am-In<sub>2</sub>O<sub>3</sub>, nearest metal to an H on metal at an O vacancy holding one H (charge -1; with two electrons trapped on metals) by r2SCAN ΔSCF (remark: not checked against measurements; a learned potential made the glass; most sites may ionize in a larger cell; some sites aren't minima in HSE06; some sites include a lasting rearrangement of the glass; most sites are probably less stable than at charge +1) → 1σ spread of the In 3d core-level binding-energy shift over 9 sites where that atom is In 0.21 eV